DFT results

Task: estimate the HISS result for the (101) surface of Sr2Sb2Te [I4/mmm] (8.3 Å film).
Answer: valence band maximum below the vacuum level 3.04 eV

Q: What does r²SCAN give for the (010) surface plane of HgCuSI [Pna2_1] (8.3 Å thick film)?
A: The valence band maximum below the vacuum level is 5.39 eV.

Task: estimate the r²SCAN result for the (110) surface plane of AgScSrSSe2 [Cmcm] (7.7 Å thick film).
Answer: valence band maximum below the vacuum level 5.06 eV

Q: What does r²SCAN+rVV10 give for a sheet of PtSnSe4 [C2/m] (2-layer)?
A: The valence band maximum below the vacuum level is 5.70 eV.

Q: What does r²SCAN+rVV10 give for the (11-20) surface plane of Pb2SrTe3 [P-3m1] (4.6 Å thick film)?
A: The valence band maximum below the vacuum level is 5.06 eV.

Task: estimate the rVV10 result for a sheet of titanium(II) bromide [C2/m] (1 monolayer).
Answer: valence band maximum below the vacuum level 4.60 eV

Task: estimate the PBEsol result for the (100) surface of K2LaReN4 [I-4] (6.1 Å film).
Answer: valence band maximum below the vacuum level 2.80 eV

Task: estimate the MS1 result for the (110) surface plane of Sn2SrSe3 [Pmc2_1] (11.3 Å thick film).
Answer: valence band maximum below the vacuum level 4.14 eV

Task: estimate the r²SCAN result for the (100) surface of MgS [P42/mnm] (10.2 Å film).
Answer: valence band maximum below the vacuum level 6.91 eV

Task: estimate the r²SCAN+rVV10 result for a sheet of Ge2BiSb3Te8 [Pm] (1 monolayer) (remark: doubtful).
Answer: valence band maximum below the vacuum level 5.28 eV

Task: estimate the PBEsol+D3(BJ) result for the (11-20) surface plane of Zn2Cd3S2Se3 [R3m] (6.1 Å thick film).
Answer: valence band maximum below the vacuum level 5.84 eV

Task: estimate the LDA result for the (001) surface plane of CdNaRbO2 [C2/c] (9.6 Å thick film).
Answer: valence band maximum below the vacuum level 3.75 eV

Q: What does r²SCAN give for the (001) surface of InHBr [C2/m] (17.9 Å film)?
A: The valence band maximum below the vacuum level is 5.55 eV.

Task: estimate the SOGGA result for a sheet of In2Bi2Sb2Te9 [C2/m] (2-layer).
Answer: valence band maximum below the vacuum level 5.01 eV

Q: What does vdW-DF-cx give for the (010) surface of Sc3GaAlN5 [Imm2] (8.8 Å film)?
A: The valence band maximum below the vacuum level is 3.93 eV.

Task: estimate the HSE06 result for the (11-20) surface plane of LiKS [P6_3/mmc] (4.2 Å thick film).
Answer: valence band maximum below the vacuum level 4.23 eV

Task: estimate the r²SCAN result for the (001) surface plane of germanium(IV) oxide [C2/m] (19.6 Å thick film) (remark: doubtful: the cell isn't fully relaxed).
Answer: valence band maximum below the vacuum level 8.67 eV

Task: estimate the PBEsol result for the (100) surface plane of HoSF [P4/nmm] (7.5 Å thick film).
Answer: valence band maximum below the vacuum level 5.95 eV

Q: What does mBEEF give for the (010) surface plane of Zn2Ag2TeO6 [C2/m] (9.2 Å thick film)?
A: The valence band maximum below the vacuum level is 5.37 eV.

Q: What does PBEsol give for the (11-20) surface plane of ZnRbP [P6_3/mmc] (4.1 Å thick film)?
A: The valence band maximum below the vacuum level is 2.98 eV.

Q: What does r²SCAN+D3(BJ) give for the (001) surface plane of mercury(II) sulfide [P4_2/mnm] (12.5 Å thick film)?
A: The valence band maximum below the vacuum level is 5.88 eV.
When HgS (phase not stated) is measured, the ionisation energy is 5.9 eV (photoelectric threshold).

Q: What does HSE06 give for the (11-20) surface of La2AsBi [R-3m] (8.9 Å film)?
A: The valence band maximum below the vacuum level is 3.69 eV.

Task: estimate the mBEEF result for the (110) surface plane of Tl5Br4I [C2/m] (8.9 Å thick film).
Answer: valence band maximum below the vacuum level 5.91 eV

Q: What does HISS give for the (001) surface plane of BeRbI3 [C2/m] (6.0 Å thick film)?
A: The valence band maximum below the vacuum level is 6.82 eV.